gas-phase reaction BiMe2(SiH3) → BiMe2 + SiH3 by PBE0-D3(BJ) (remark: not checked against measurements) → bond dissociation enthalpy at 298 K 218.0 kJ/mol, reaction entropy at 298 K and 1 bar 152 J/(mol K)
gas-phase reaction AsH2(tBu) → AsH2 + tBu by ωB97M-V//PBE0-D3(BJ) → bond dissociation enthalpy at 298 K 234.2 kJ/mol, Gibbs energy of reaction at 298 K and 1 bar 179 kJ/mol, Gibbs energy of reaction at 500 K and 1 bar 143 kJ/mol, Gibbs energy of reaction at 700 K and 1 bar 107 kJ/mol
the gas-phase reaction ZnF → Zn + F by PBE0-D3(BJ) → bond dissociation enthalpy at 298 K 285.9 kJ/mol, reaction entropy at 298 K and 1 bar 87 J/(mol K)
gas-phase reaction TiCp2(NEt2)2 → TiCp2(NEt2) + NEt2 by ωB97M(2)//PBE0-D3(BJ) (remark: not checked against measurements) → bond dissociation enthalpy at 298 K 187.8 kJ/mol
gas-phase reaction WCl6 → WCl5 + Cl by CCSD(T)//PBE0-D3(BJ) (remark: spin-orbit coupling is treated only roughly) → bond dissociation enthalpy at 298 K 196.3 kJ/mol
gas-phase reaction Rh(allyl)(CO)2 → Rh(CO)2 + allyl by ωB97M(2)//PBE0-D3(BJ) (remark: not checked against measurements) → bond dissociation enthalpy at 298 K 352.8 kJ/mol
the gas-phase reaction TiCp2(NMe2)2 → TiCp2(NMe2) + NMe2 by PBE0-D3(BJ) (remark: not checked against measurements) → bond dissociation enthalpy at 298 K 161.3 kJ/mol, reaction entropy at 298 K and 1 bar 200 J/(mol K)
gas-phase reaction Zr(NMe2)3(OEt) → Zr(NMe2)3 + OEt by CCSD(T)//PBE0-D3(BJ) (remark: not checked against measurements) → bond dissociation enthalpy at 298 K 488.0 kJ/mol
the gas-phase reaction BHCl2 → BHCl + Cl by PBE0-D3(BJ) (remark: not checked against measurements) → bond dissociation enthalpy at 298 K 504.6 kJ/mol, reaction entropy at 298 K and 1 bar 137 J/(mol K)
gas-phase reaction Al(OtBu)3 → Al(OtBu)2 + OtBu by ωB97M(2)//PBE0-D3(BJ) (remark: not checked against measurements) → bond dissociation enthalpy at 298 K 491.7 kJ/mol
gas-phase reaction W(CO)5(SMe2) → W(CO)5 + Me2S by ωB97M(2)//PBE0-D3(BJ) (remark: this method missed its lab check) → bond dissociation enthalpy at 298 K 166.9 kJ/mol
gas-phase reaction Fe(CO)4(PH3) → Fe(CO)3(PH3) + CO by ωB97M-V//PBE0-D3(BJ) (remark: this method missed its lab check; unsure, as CCSD(T) disagrees; a ground state's spin is unsure) → bond dissociation enthalpy at 298 K 126.7 kJ/mol, Gibbs energy of reaction at 298 K and 1 bar 69 kJ/mol, Gibbs energy of reaction at 500 K and 1 bar 29 kJ/mol, Gibbs energy of reaction at 700 K and 1 bar -10 kJ/mol
the gas-phase reaction SiF3(OCH2CF3) → SiF3 + OCH2CF3 by ωB97M-V//PBE0-D3(BJ) (remark: not checked against measurements) → bond dissociation enthalpy at 298 K 522.7 kJ/mol, Gibbs energy of reaction at 298 K and 1 bar 468 kJ/mol, Gibbs energy of reaction at 500 K and 1 bar 428 kJ/mol, Gibbs energy of reaction at 700 K and 1 bar 388 kJ/mol
gas-phase reaction SnH2(C2H4) → SnH2 + C2H4 by r²SCAN-D4//PBE0-D3(BJ) (remark: not checked against measurements) → bond dissociation enthalpy at 298 K 70.6 kJ/mol
gas-phase reaction Mn(iPr-fmd)2 → Mn(iPr-fmd) + iPr-fmd, iPr-fmd: N,N'-diisopropylformamidinato by ωB97M-V//PBE0-D3(BJ) (remark: not checked against measurements) → bond dissociation enthalpy at 298 K 403.1 kJ/mol, Gibbs energy of reaction at 298 K and 1 bar 342 kJ/mol, Gibbs energy of reaction at 500 K and 1 bar 297 kJ/mol, Gibbs energy of reaction at 700 K and 1 bar 252 kJ/mol
gas-phase reaction Si(NHiPr)(OMe)3 → Si(OMe)3 + NHiPr by CCSD(T)//PBE0-D3(BJ) (remark: not checked against measurements) → bond dissociation enthalpy at 298 K 462.6 kJ/mol
the gas-phase reaction AsH2(SiH3) → AsH2 + SiH3 by ωB97M-V//PBE0-D3(BJ) → bond dissociation enthalpy at 298 K 271.5 kJ/mol, Gibbs energy of reaction at 298 K and 1 bar 227 kJ/mol, Gibbs energy of reaction at 500 K and 1 bar 197 kJ/mol, Gibbs energy of reaction at 700 K and 1 bar 168 kJ/mol
gas-phase reaction Ti(NMe2)3(OSiMe3) → Ti(NMe2)3 + OSiMe3 by ωB97M-V//PBE0-D3(BJ) (remark: not checked against measurements; unsure, as CCSD(T) disagrees) → bond dissociation enthalpy at 298 K 505.1 kJ/mol, Gibbs energy of reaction at 298 K and 1 bar 451 kJ/mol, Gibbs energy of reaction at 500 K and 1 bar 412 kJ/mol, Gibbs energy of reaction at 700 K and 1 bar 372 kJ/mol
gas-phase reaction TiEt(OMe)3 → Ti(OMe)3 + Et by ωB97M(2)//PBE0-D3(BJ) → bond dissociation enthalpy at 298 K 224.5 kJ/mol
gas-phase reaction VMe4 → VMe3 + Me by PBE0-D3(BJ) → bond dissociation enthalpy at 298 K 212.8 kJ/mol, reaction entropy at 298 K and 1 bar 162 J/(mol K)
the gas-phase reaction Sn(hfac)2 → Sn(hfac) + hfac, hfac: hexafluoroacetylacetonato by ωB97M(2)//PBE0-D3(BJ) (remark: not checked against measurements) → bond dissociation enthalpy at 298 K 380.9 kJ/mol
the gas-phase reaction BMe3(NMe3) → BMe3 + NMe3 by r²SCAN-D4//PBE0-D3(BJ) (remark: this method missed its lab check) → bond dissociation enthalpy at 298 K 63.8 kJ/mol
gas-phase reaction SnMe3(NMe2) → SnMe2(NMe2) + Me by r²SCAN-D4//PBE0-D3(BJ) → bond dissociation enthalpy at 298 K 240.7 kJ/mol
the gas-phase reaction CdCl2 → CdCl + Cl by CCSD(T)//PBE0-D3(BJ) → bond dissociation enthalpy at 298 K 374.1 kJ/mol